Simulation summary

Calculations on an O atom (bonded to 2 In, 1 Ga and 1 Zn; to 2 In and 2 Ga without the defect; 2.44 Å from the defect) at an O vacancy holding two H (charge 0; as two H on metals; the missing O was bonded to 1 In and 2 Ga; nearest metals Ga at 2.0 Å, Ga at 2.0 Å, In at 2.4 Å, Zn at 2.9 Å and Zn at 3.0 Å) in InGaZnO$_4$ (amorphous) with HSE06 on r2SCAN geometries (remark: such values missed their lab check; a learned potential made the glass) yield a ¹⁷O quadrupolar coupling constant C_Q of 4.43 MHz.

With RPBE//rev-vdW-DF2, we obtain for C$_2$H$_4$* dissociation to 2 CH$_2$* on Ru(10-11) (remark: not checked against measurements) a reaction energy relative to isolated adsorbed species, without coadsorbate interactions of -0.23 eV.

With harmonic transition-state theory on RPBE//rev-vdW-DF2, we obtain for the reaction CN* → C* + N* on Si-terminated Mo5Si3(110) a 200 °C forward rate constant, log10(k/s⁻¹) of -10.8, a 300 °C forward rate constant, log10(k/s⁻¹) of -6.7, a 400 °C forward rate constant, log10(k/s⁻¹) of -3.8 and a log₁₀(k_−1/s⁻¹), reverse step, per site with θ = 1 for each reacting adsorbate, T = 300 °C of -3.4.

Calculations on the reaction Ru(chd)(CO)3 → C9H7O3Ru* + H* (by C-H scission; Ru(chd)(CO)3 = tricarbonyl(1,3-cyclohexadiene)ruthenium) on clean (111) facet of Pt (1.07 nm² surface unit cell, gas-phase pressure of 10 Pa) with transition-state theory on r2SCAN+rVV10 (remark: this method missed its lab check on sticking probabilities; its electronic state is in doubt; with estimated vibrations) yield a decadic logarithm of the reaction probability per incident molecule at 250 °C of 0.0.

With r2SCAN+rVV10, we obtain for O adsorbed on clean W(110), coverage 1.2 nm⁻² (simulation cell with a 0.85 nm² cross-section parallel to the surface) (remark: from a provisional projection) an initial-state average ICOHP of the back bonds to W left unbroken, for surface W that gains 1 added O neighbors of -2.60 eV and a final-state average ICOHP of the unbroken back bonds to W of surface W atoms having 1 added O neighbours of -2.33 eV.

With RPBE//rev-vdW-DF2, we obtain for the reaction Si2H6* → 2 SiH3* on Mo(110) precovered with 2.9 (CH3)3CN per nm² (1.75 nm² cell) (remark: an adsorbed state may be short-lived; the path may rise further; only an estimate, as no saddle converged) a reverse reaction barrier with respect to separately adsorbed products of 3.29 eV.

With r²SCAN, we obtain for 3C-SiC (space group F-43m) doped with 1.5×10²¹ cm⁻³ N occupying 3.12% of the Si sites (periodic dopant array, charge state q = 0, cell fixed to the undoped r2SCAN lattice, local symmetry 3m, no SOC) (remark: not checked against measurements) a shift due to doping of the lowest-lying minority-spin state of the split conduction band minimum (CBM) of -0.015 eV, a minority-spin spectral weight of the lowest CBM sublevel of 24 %, a doping-induced conduction-band-edge shift ΔE$_c$ for the second-lowest split component (minority spin) of 0.144 eV and a spectral weight of the second-lowest CBM-derived level (minority spin) of 65 %.

Calculations on RuO4 adsorbed on a full inhibitor layer of acetylacetone (enol) (bound by Hacac + NH2* → C5H7O2* + NH3; 3.4 per nm²) on amorphous Si$_3$N$_4$ with surface densities of 4.3 NH$_2$ and 4.3 NH per nm² (1.16 nm² surface unit cell, gas-phase pressure of 10 Pa) with transition-state theory on r2SCAN+rVV10 (remark: not checked against measurements; one patch of a glass that a learned potential made; the slab has a lower form; with estimated vibrations) yield a log10 of the fractional coverage of physisorbed or chemisorbed intact molecules in equilibrium with the gas at 250 °C, not counting reactions of -7.5.

Calculations on the Rh_6 cluster on α-cristobalite SiO$_2$(101) (2.4 OSiMe3/nm², 2.4 OH/nm²) (lowest-energy non-flat-lying structure) with r2SCAN+rVV10 (remark: may include a change of the surface itself; an atom lies within the surface) yield a minimum Rh–Rh distance within the cluster of 2.47 Å, a nearest-neighbor distance to a surface H atom of 2.01 Å, a Q$_{Bader}$ of the cluster of 0.17 e, a sum of the Hirshfeld spin moments of the cluster atoms of 7.7 μ_B and an adhesion energy relative to the free cluster frozen in its supported geometry (positive = bound) of 2.58 eV.

With r2SCAN+rVV10//rev-vdW-DF2, we obtain for Pt(CH$_3$)$_2$(CO)$_2$* → Pt(CH$_3$)(CO)$_2$* + CH$_3$* on Si-terminated PtSi(011) (b < a < c) (remark: this method puts whole depositions too far uphill) a reaction energy relative to isolated adsorbed species, without coadsorbate interactions of -1.62 eV.

Calculations on the gas-phase dissociative ionization e⁻ + Ru(CO)4(PMe3) → Ru(CO)3(PMe3)⁺ + CO + 2 e⁻ with PBE0-D3(BJ)//ωB97X-D3(BJ) (remark: not checked against measurements) yield a thermochemical onset at 0 K of 8.10 eV.

Calculations on Ru in place of one Ni atom in the top plane of the ferromagnetic Ni(100) surface with BEEF-vdW on rescaled rev-vdW-DF2 geometries (remark: the same calculation in rev-vdW-DF2 missed its lab check on pure metals) yield a substitution energy ΔE$_{sub}$ (Ru source: solid Ru, Ni sink: bulk ferromagnetic Ni) of 0.64 eV and a segregation energy E$_{seg}$ with respect to the same type of site at a depth of 5.2 Å (negative if this site is favoured) of 0.20 eV.

Calculations on gaseous ZrF(OH)3 (name: fluorotrihydroxozirconium) with ωB97X-D3(BJ) yield a net atomic charge of zirconium in the Hirshfeld scheme of 0.92 e, a net atomic charge of fluorine in the Hirshfeld scheme of -0.30 e and a Hirshfeld (stockholder) charge on each hydroxo group of -0.21 e.

With r2SCAN ΔSCF on r2SCAN+rVV10 geometries, we obtain for a surface Hf atom (bonded to 6 O, and to Cl of the adsorbate; 3.2 Å below the adsorbate-free surface's top heavy atom) beside intact adsorbed TiCl4 on amorphous HfO2 with 6.7 OH per nm² (coverage 0.84 per nm²) (remark: its lab check passed, but had no case like this; one small patch, and a learned potential made the glass; a bond of the surface opens; less sure for a transition metal in a compound) a ΔE$_B$(Hf 4f7/2) relative to the substrate line of 0.75 eV, a Hf 4f7/2 XPS shift due to initial-state effects, measured from the substrate's own peak of 0.71 eV and a relaxation contribution to the Hf 4f7/2 chemical shift with respect to the substrate peak of 0.04 eV.

Calculations on gaseous MnCl(CO)4 (name: tetracarbonylchloromanganese) with binary-encounter-Bethe (BEB) theory on Hartree-Fock orbitals with an ωB97M-V threshold (remark: not checked against measurements; its ionization threshold is unsure; Hartree-Fock's electronic state may differ from DFT's) yield a total EI cross section (70 eV) of 15.3 Å², a total EI cross section (100 eV) of 15.8 Å², a total EI cross section (200 eV) of 13.7 Å², a total EI cross section (500 eV) of 8.71 Å² and a total EI cross section (1000 eV) of 5.46 Å².

With harmonic transition-state theory on RPBE//rev-vdW-DF2, we obtain for the dissociation of adsorbed CCCHCHO into adsorbed CHCHCC and O on Cu(111) a 200 °C forward rate constant, log10(k/s⁻¹) of -8.1, a 300 °C forward rate constant, log10(k/s⁻¹) of -4.5, a 400 °C forward rate constant, log10(k/s⁻¹) of -2.0 and a log₁₀(k_−1/s⁻¹), reverse step, per site with θ = 1 for each reacting adsorbate, T = 300 °C of 6.0.